Computed values

- NbCaO4 [No. 2], (110)-oriented surface, d_slab = 11.2 Å: DFT-HSE06 computed energy gap 4.59 eV
- BaEu2Cu6Al3 [C2/m]: DFT-PBEsol formation energy -0.22 eV atom⁻¹
- TiHf2GeO8 [No. 47], Ti-site Nb, 1 in every 4 substituted: DFT-r2SCAN lattice parameter along the a axis 3.085 Å, lattice parameter b 6.590 Å, c-axis length 6.692 Å, avg. dopant–NN distance (6 neighbors) 1.987 Å, relative variation of the volume per atom 1.062 %
- CsZnAs [C2/m]: PBEsol0 computed maximum bandgap in the neighbourhood of the Fermi energy 2.307 eV, computed energy gap between occupied and unoccupied states 2.307 eV
- PdSr2Ba [No. 63], (001)-oriented surface, d_slab = 10.4 Å: DFT-PBEsol density of electronic states g(E) within roughly 0.2 eV on either side of the Fermi level 0.881 states/eV per atom
- Ni4CaO8 [No. 166], O-site N (site 1 of 2), 1 in every 16 substituted: DFT-r2SCAN lattice parameter along the a axis 5.630 Å, c-axis length 16.68 Å, avg. dopant–NN distance (3 neighbors) 1.888 Å, relative variation of the volume per atom -1.006 %
- BaCoSi [P4/nmm]: DFT-PBEsol frequency of the lowest Γ-point optical mode (negative values denote imaginary frequencies) 65.68 cm-1
- L12 AlPt3, Pt-site Si, x_Si = 16.7%: PBEsol+SOC density of electronic states g(E) within roughly 0.4 eV on either side of the Fermi level 0.416 states/eV per atom
- P2Se [No. 11], P-site Pb (next to 3 P), 1 in every 16 substituted: r2SCAN+D3(BJ) energy of substitution 0.65 eV
- Bi2Sc6SbSe3 [No. 12]: DFT-r2SCAN mean separation ⟨d⟩ between bismuth and its 6 closest neighbors 2.956 Å, mean separation ⟨d⟩ between antimony and its 6 closest neighbors 2.906 Å
- Al7Cu [No. 123], neutral Cu-on-Al antisite (site 3 of 4), 32-atom supercell: DFT-r2SCAN average outward displacement of the defect's nearest neighbors -0.036 Å, greatest distance moved by any host atom 0.055 Å
- Cu2Y2Te [No. 187]: mBEEF density of electronic states g(E) within roughly 0.4 eV on either side of the Fermi level 0.622 states/eV per atom
- Au3Na2KAsP [No. 160]: DFT-HSE06 formation energy -0.48 eV atom⁻¹
- SrLiP [No. 194], neutral missing P atom, 24-atom supercell: SOGGA (remark: doubtful: the moment doesn't fit the electron count, so bands are partly filled on this k-mesh) total magnetic moment per cell 0.775 μ_B, max. atomic spin moment ms 0.024 μ_B
- Pt2S3Se [No. 12], two-dimensional crystal, 1L: r2SCAN+D3(BJ) formation energy -0.39 eV atom⁻¹
- SrGe2O5 [No. 2]: DSH median optical transition energy 13.39 eV